At the GGA-PBEsol level, polar orthorhombic (Pca21) ZrO2 with Ge on 6.25% of the cation sites and uncompensated vacancies on 3.12% of the O sites (stress-free, one quasi-random Zr30Ge2O62 cell) (remark: not checked against measurements) shows a Hill bulk modulus, BH of 163 GPa and a shear modulus (Voigt–Reuss–Hill average) of 89 GPa.
According to HSE06 hybrid DFT, Gd,Ce-codoped polar orthorhombic (Pca2_1) Hf0.5Zr0.5O2 with Gd on 12.5% and Ce on 6.25% of the cation sites and compensating vacancies on 3.12% of the O sites (unstressed, disorder represented by a single Hf13Zr13Gd4Ce2O62 quasirandom cell) (remark: not checked against measurements; the polar phase is strongly distorted; a more distorted form of the stress-free polar phase is lower) has a Hill bulk modulus, BH of 202 GPa and a shear modulus (Voigt–Reuss–Hill average) of 80 GPa.
According to HSE06 hybrid DFT, Pca2₁ HfO2 with 3.12% La on cation sites and 1.56% F on anion sites (unstressed, disorder represented by a single Hf31LaO63F quasirandom cell) (remark: not checked against measurements) has a Hill bulk modulus, BH of 214 GPa and a shear modulus (Voigt–Reuss–Hill average) of 114 GPa.
According to r2SCAN+rVV10, monoclinic (P21/c) HfO2 where La and Si occupy 6.25% and 3.12% of the cation sites and compensating vacancies occupy 1.56% of the O sites (unstressed, disorder represented by a single Hf29La2SiO63 quasirandom cell) (remark: not checked against measurements) has a Hill bulk modulus, BH of 162 GPa and a shear modulus (Voigt–Reuss–Hill average) of 80 GPa.